Simulation summary

[r2SCAN+rVV10 with HSE06 band edges] PdGeO₄ (C2/m, #12), missing oxygen atom, 4i Wyckoff site with reduced coordinates (0.11, 0, 0.38) (remark: further charges may be stable): double donor level (2+/+) above Ev = 0.59 eV, double donor level (2+/+) below Ec = 2.52 eV, donor level (+/0) above Ev = 1.92 eV, donor level (+/0) below Ec = 1.19 eV
[r2SCAN with HSE06 band edges] BaZnTe₂O₇ (Ama2, #40), carbon substitutional on oxygen, 4b (0.25, 0.48, 0.97) (remark: further charges may be stable): transition level (4+/3+) above Ev = 1.36 eV, transition level (4+/3+) below Ec = 2.21 eV, triple donor level (3+/2+) above Ev = 1.45 eV, triple donor level (3+/2+) below Ec = 2.13 eV, transition level (2+/0) above Ev = 2.25 eV, transition level (2+/0) below Ec = 1.32 eV
[r2SCAN with HSE06 band edges] beta-SrCN2 (R-3m), Li on Sr's site (remark: further charges may be stable): ZPL energy for electron capture by the 0 charge state = 3.10 eV, relaxation energy for electron capture in charge state 0 = 0.82 eV, average phonon energy for electron capture in charge state 0 = 54 meV, S (Huang–Rhys, lower bound) for e⁻ capture at q = 0 = 15.4, classical barrier height Eb for radiationless electron capture at defect charge 0 = 1.58 eV, free-to-bound emission peak (radiative electron capture, initial q = 0) = 2.28 eV
[DFT-HSE06] MgHf₂O₅ (Cmcm, #63), aluminum substitutional on hafnium (remark: further charges may be stable): transition level (+/-) above Ev = 1.68 eV, transition level (+/-) below Ec = 4.77 eV
[DFT-r2SCAN] TiW₇ (Im3̄m, #229), dilute solid solution of silicon (remark: it replaces W; with a chemical potential of -0.02 eV for the replaced atom): solution energy E_sol (elemental solute reference) = 0.36 eV
[DFT-r2SCAN] baddeleyite (ZrO₂), germanium substitutional on zirconium neighboring a calcium substitutional on zirconium (remark: the host may rearrange around Ca_Zr–Ge_Zr(0)): transition level (0/2-) above Ev = 0.70 eV
[DFT-HSE06] Ca₂NiN₂ (I4/mmm, #139), (001) slab, top layer Ca, then N, from the bulk band edges: ionization energy = 3.49 eV
[DFT-r2SCAN] μ-W₆Fe₇, (011̄2) slab, top layer W₂Fe₂, then Fe: μ_loc (topmost Fe atoms) = 2.93 μ_B
[DFT-HSE06] BaNb2O6 (Pbam), Co on Nb's site: double donor level (2+/+) above Ev = 0.09 eV, double donor level (2+/+) below Ec = 3.99 eV, transition level (+/-) above Ev = 1.03 eV, transition level (+/-) below Ec = 3.05 eV, double acceptor level (-/2-) above Ev = 1.25 eV, double acceptor level (-/2-) below Ec = 2.83 eV
[DD-RSH-CAM] Cd₄BeSe₅ (I4̄, #82), indium substitutional on cadmium: donor level (+/0) above Ev = 2.42 eV, donor level (+/0) below Ec = 0.02 eV
[r2SCAN+rVV10] Sr2NiPt (R3m): magnetic moment per atom = 0.00 μB/atom
[r2SCAN with HSE06 band edges] Mg₂HgCdS₄ (I4̄2m, #121), missing cadmium atom (remark: further charges may be stable): number of unpaired electrons (q = +4) = 0.00, number of unpaired electrons (q = +3) = 1, number of unpaired electrons (q = +2) = 0.00, number of unpaired electrons (q = 0) = 0.00, number of unpaired electrons (q = -1) = 1, number of unpaired electrons (q = -2) = 0.00